We ran r2SCAN+rVV10 on P2_1/m Bi2In4S9(100) grown on Pm-3m LaAlO3(110) and found that its work of separation is 0.473 J/m², its shortest distance across is 2.38 Å and its interface dipole is 1.40 eV.

When C2/c SrGa4O7(100) grown on Pna2_1 BeSiN2(100) is calculated with r2SCAN+rVV10, the work of separation is 2.95 J/m², the shortest distance across is 1.61 Å and the interface dipole is 1.79 eV.